DFT results

We ran rVV10 on GeWS₂Se₂ (space group Cm) and found that its theoretical density is 5.852 g/cc, its ⟨d_NN⟩ is 2.427 Å, its unit cell dimension a is 13.25 Å, its cell length b is 3.518 Å, its lattice constant c is 6.643 Å and its ∠(a, c) of the conventional cell is 118.7 °.
When ordered W₀.₅Mo₀.₅N (space group P6₃/mmc) is calculated with DFT-PBEsol, the formation energy is -0.58 eV/atom.
When a sheet of PtS₂ (both in-plane lattice constants changed by +1.2%) is calculated with HSE06@PBE, the electron affinity χ is 4.49 eV.
We ran DFT-r2SCAN on Sb₂GaP₂As (space group P3m1) (remark: doubtful: it relaxed to a cell whose proportions differ from the given one's by over 8%) and found that its volume per atom is 30.2 Å^3/atom.
We ran DFT-PBEsol on Ge₂C (space group Imma) and found that its formation energy is 0.53 eV/atom.
When MoO2Br2 (space group Cc) (+1.5% shear strain between [001] and [010]) is calculated with DFT-PBE, the calculated E_g (direct) is 1.079 eV.
We ran PBE+D3(BJ) on TaPI (space group P6̄m2) (ordered P6̄m2 structure with 5% unlike-atom pairs) and found that its density of states within about 0.4 eV of the Fermi energy is 0.521 states/eV per atom and its total energy with respect to the P6̄m2 configuration with 30% unlike-atom pairs is -47.42 meV atom⁻¹.
When MgCu7O8 (space group Pm) is calculated with MACE-MPA-0 (machine-learned potential), the volume per atom is 11.7 Å^3/atom.
We ran DFT-PBE on NaY₂ScS₄ (space group C2/m) (+3% axial strain in the [010] direction) and found that its volume per atom is 20.8 Å^3/atom.
When BaMgOSe (space group Pm) is calculated with SevenNet-l3i5 (machine-learned potential), the Hill shear modulus is 10.29 GPa and the E_Hill is 28.24 GPa.
When 2H-SnS₂ (space group P3̄m1) (+1% axial strain in the [11̄00] direction) is calculated with PET-MAD-S 1.6+D3(BJ) (machine-learned potential), the elastic strain energy is 0.857 meV atom⁻¹ and the uniaxial stress σ (positive in tension) is 1.155 GPa.
When BaPbSn₂O₆ (space group P4/mmm) (+0.8% biaxial strain parallel to (001)) is calculated with DFT-PBE (remark: doubtful), the directionally averaged hole effective mass (harmonic mean) is 1.323 m₀.